Within DFT (r2SCAN), zinc blende Al0.75Sc0.25N with O on 6.25% of the anion sites and compensating vacancies on 2.08% of the cation sites (stress-free, one quasi-random Al35Sc12N45O3 cell) (remark: the same calculation in HSE06 missed its lab check) is found to have a calculated E$_{g}$ (counting any defect levels) of 2.46 eV. NbOI$_{2}$-structured NbOI$_{2}$ in the monolayer limit (initialized with a polar distortion and relaxed) was studied in DFT (PBEsol) (remark: not checked against measurements), where its calculated E$_{g}$ equals 0.66 eV.